First-principles data

6H-BaFeO₃, Fe-site Br (Br_Fe) (site 2 of 2), 1 of 6 replaced
functional: HSE06 hybrid DFT
remark: doubtful: the cell isn't fully relaxed
ΔE_sub: 4.88 eV

Ba₅Ge₂Bi (Fmmm, No. 69), Ge-site Al (Al_Ge), 1 of 8 replaced
functional: DFT (PBEsol)
ΔE_sub: 1.25 eV